{"formula": "CaLa3Te4", "sg": "P63/mmc, no. 194", "case": "neutral La vacancy (V_La) (site 2 of 2), 64-atom cell", "xc": "HSE06 hybrid DFT", "N(E) within ~0.4 eV of EF [states/eV per atom]": 0.432}
{"formula": "AlB2-type niobium diboride", "sg": "P6/mmm, no. 191", "case": "Ga substitutional on Nb (Ga_Nb), 12.5% Ga", "xc": "DFT (PBEsol)", "N(E) within ~0.4 eV of EF [states/eV per atom]": 0.370}
{"formula": "La3Sb2S", "sg": "P-3m1, no. 164", "xc": "HSE06 hybrid DFT", "N(E) within ~0.4 eV of EF [states/eV per atom]": 0.273}
{"formula": "NbMo3Se6Te2", "sg": "P1, no. 1", "case": "Bi substitutional on Te (Bi_Te) (next to 1 Mo and 2 Nb), 1 in 4", "xc": "HSE12s", "remark": "doubtful: the average over energy may be far from the value at the Fermi level itself, and can even change the other way", "N(E) within ~0.4 eV of EF [states/eV per atom]": 0.146}
{"formula": "Ta3Te2Se4", "sg": "Cm", "xc": "DFT-LDA", "N(E) within ~0.4 eV of EF [states/eV per atom]": 0.387}
{"formula": "FeCoPt4Ni3", "sg": "Cm", "xc": "r2SCAN meta-GGA", "N(E) within ~0.4 eV of EF [states/eV per atom]": 0.837, "spin polarization near the Fermi level [%]": -60.54, "highest spin magnetic moment among all atomic sites [μB]": 3.281}
{"formula": "CaMgZn2Al2", "sg": "P-3m1, no. 164", "case": "Ga substitutional on Zn (Ga_Zn), 1 in 12", "xc": "r2SCAN meta-GGA", "N(E) within ~0.4 eV of EF [states/eV per atom]": 0.341}
{"formula": "Zr10FeSb5", "sg": "C2, no. 5", "case": "Hf substitutional on Zr (Hf_Zr) (6-fold site), 1 in 20", "xc": "HSE06 hybrid DFT", "N(E) within ~0.4 eV of EF [states/eV per atom]": 0.524, "highest spin magnetic moment among all atomic sites [μB]": 3.184}